| compound | case | functional | remark | mean length of the N atom's bonds to the host (in the second atomic layer) [Å] | mean length of the N atom's bonds to the host (in the third atomic layer (between the dimer rows)) [Å] | mean length of the N atom's bonds to the host (in the third atomic layer (under a dimer row)) [Å] | mean length of the N atom's bonds to the host (in the fourth atomic layer (between the dimer rows)) [Å] | mean length of the N atom's bonds to the host (in the fourth atomic layer (under a dimer row)) [Å] | mean length of the N atom's bonds to the host (in the sixth atomic layer) [Å] |
|---|---|---|---|---|---|---|---|---|---|
| clean germanium-terminated silicon (001) surface, 2×1 | neutral N atom on Si's site, 2.36 nm² cell | r²SCAN+rVV10 | includes a rearrangement of the surface | 2.02 | 1.83 | 1.96 | 1.83 | 1.82 | 1.84 |